First-principles data

With LAK on r²SCAN geometries, we obtain for an O atom (bonded to 1 In, 1 Ga and 2 Zn; 2.99 Å from the defect) at an O vacancy holding one H (charge -1; as H on metal; the missing O was bonded to 3 In and 1 Ga; nearest metals Ga at 1.7 Å, In at 2.4 Å, In at 2.6 Å, In at 2.9 Å and In at 3.4 Å) in amorphous In-Ga-Zn oxide (In:Ga:Zn = 3:1:1) (remark: such values missed their lab check; a learned potential made the glass; it may ionize in a larger cell; metals trap two of the electrons, and in HSE06 such forms are almost never as stable as charge +1; includes a lasting rearrangement of the glass) a ¹⁷O QCC (C_Q) of -2.59 MHz.

With HSE06 on r²SCAN geometries, we obtain for an O atom (bonded to 3 Ga; 3.34 Å from the defect) at interstitial H (charge +1; as a hydroxyl; nearest metals Zn at 2.4 Å, Ga at 2.4 Å, Ga at 2.5 Å, Ga at 2.5 Å and Zn at 2.6 Å) in In-Ga-Zn oxide (amorphous, 1:3:6 metal atomic ratio) (remark: such values missed their lab check; a learned potential made the glass; includes a lasting rearrangement of the glass) a ¹⁷O QCC (C_Q) of 6.22 MHz.

Calculations on an O atom (bonded to 1 In and 2 Ga; 2.64 Å from the defect) at an O vacancy holding one H (charge +1; as H on metal; the missing O was bonded to 3 In and 1 Ga; nearest metals Ga at 1.9 Å, In at 2.2 Å, In at 2.5 Å, In at 2.8 Å and In at 3.2 Å) in amorphous In-Ga-O with In:Ga = 1:1 with HSE06 on r²SCAN geometries (remark: such values missed their lab check; a learned potential made the glass) yield a ¹⁷O QCC (C_Q) of 4.17 MHz.

With HSE06 on r²SCAN geometries, we obtain for an O atom (bonded to 1 In and 2 Ga; 2.86 Å from the defect) at an O vacancy holding two H (charge +2; as one H on metal and a hydroxyl; the missing O was bonded to 1 In, 1 Ga and 1 Zn; nearest metals Ga at 1.6 Å, Zn at 2.0 Å, Zn at 3.0 Å, In at 3.0 Å and In at 3.6 Å) in low-density amorphous InGaZnO4 (5.24 g/cm³) (remark: such values missed their lab check; a learned potential made the glass) a ¹⁷O QCC (C_Q) of 5.54 MHz.

Calculations on an O atom (bonded to 3 In at 2.06 to 2.11 Å) in In-Ga-Zn oxide (amorphous, 2:1:1 metal atomic ratio) (quenched, defect-free, sample ID 7) with HSE06 on r²SCAN geometries (remark: such values missed their lab check; a learned potential made the glass) yield a ¹⁷O QCC (C_Q) of 5.88 MHz.

With LAK on r²SCAN geometries, we obtain for an O atom (bonded to 1 In, 1 Ga and 1 Zn; 3.11 Å from the defect) at an O vacancy (charge 0; the missing O was bonded to 2 In and 2 Zn; nearest metals Zn at 1.7 Å, In at 2.2 Å, In at 2.6 Å, Zn at 3.0 Å and Ga at 3.1 Å) in In-Ga-Zn oxide (amorphous, 1:1:2 metal atomic ratio) (remark: such values missed their lab check; a learned potential made the glass) a ¹⁷O QCC (C_Q) of 3.74 MHz.

Calculations on an O atom (bonded to 4 In at 2.09 to 2.25 Å) in In-Ga-Zn oxide (amorphous, 5:1:3 metal atomic ratio) (quenched, defect-free, sample ID 1) with DFT (r2SCAN) (remark: such values missed their lab check; a learned potential made the glass) yield a ¹⁷O QCC (C_Q) of -1.89 MHz and a quadrupolar asymmetry of 0.21.

Calculations on an O atom (bonded to 4 Zn; 3.17 Å from the defect) at interstitial H (charge -1; as a hydroxyl; nearest metals Zn at 2.4 Å, Zn at 2.4 Å, Zn at 2.6 Å, Zn at 2.6 Å and Zn at 3.3 Å) in amorphous Ga-Zn oxide (Ga:Zn = 1:5) with DFT (r2SCAN) (remark: such values missed their lab check; a learned potential made the glass; it may ionize in a larger cell; metals trap two of the electrons, and in HSE06 such forms are almost never as stable as charge +1; includes a lasting rearrangement of the glass) yield a ¹⁷O QCC (C_Q) of 2.90 MHz and a quadrupolar asymmetry of 0.67.